Q: What does PET-OMAD-S (machine-learned potential) give for Al4AsNP2 (space group Pm)?
A: The atomic volume is 18 Å3/atom.

Q: What does PET-OMAD-S+D3(BJ) (machine-learned potential) give for F4HNa5 (space group C2/m) ((010) in-plane biaxial strain of +1%)?
A: The atomic volume is 12 Å3/atom.

Q: What does RS-DDH give for O6P4S (space group P21/c) (pressure: 2 GPa)?
A: The calculated smallest direct gap is 5.286 eV.

Task: estimate the GGA-PBEsol result for F4NiSr (space group Cmcm) (remark: doubtful).
Answer: directional harmonic mean hole mass ⟨1/mh*⟩⁻¹ 2.786 m₀

Q: What does r2SCAN+D3(BJ) give for C20H8S2 (space group P21/c) (pressure: 4.5 GPa)?
A: The lowest zone-centre optic mode frequency (negative when imaginary) is 27.83 cm⁻¹.

Task: estimate the HSE06@PBE result for strontium carbide (space group P-1) (at the lattice parameters of CaC2).
Answer: calculated VBM–CBM gap 2.2 eV

Q: What does r2SCAN+D3(BJ) give for C18H10Cl2O2S2 (space group P-1) (pressure: 3 GPa) (remark: doubtful)?
A: The directional harmonic mean hole mass ⟨1/mh*⟩⁻¹ is 3.021 m₀.

Q: What does r²SCAN give for Y5Mn3Sb8 (space group R-3m)?
A: The ΔEf is -0.8 eV atom⁻¹.

Task: estimate the r²SCAN result for ErSiTi (space group P4/nmm) (remark: doubtful: the run may have ended in a false, metastable or unconverged electronic or spin state).
Answer: atomic volume 21 Å3/atom

Task: estimate the PET-OMat-S (machine-learned potential) result for NaCrF6 (space group Fm-3m).
Answer: atomic volume 17 Å3/atom

Q: What does LDA give for AgIn4Ni2 (space group R-3m)?
A: The atomic volume is 19 Å3/atom.

Task: estimate the LDA result for C2H7N3O2 (space group P-1).
Answer: calculated smallest direct gap 3.610 eV

Q: What does GGA-PBEsol give for hawleyite (cadmium sulfide) (applied [110]–[001] shear of +1.5%)?
A: The calculated smallest direct gap is 0.982 eV.
When unstrained CdS (sphalerite, F-43m) is measured, the band gap is 2.42 eV (298 K).

Q: What does HSE06 give for La2OsRhSi4 (space group Amm2)?
A: The calculated VBM–CBM gap is 0.0 eV.

Task: estimate the LAK result for RuNiAl2 (space group P4/mmm) (remark: doubtful: it includes the strain energy of another functional's geometry).
Answer: ΔEf -0.8 eV atom⁻¹

Task: estimate the HSE06 result for 2H-WTe2 (space group P63/mmc) (+1.5% uniaxial strain along [11-20]) (remark: doubtful).
Answer: E_onset (α = 10 μm⁻¹) 1.685 eV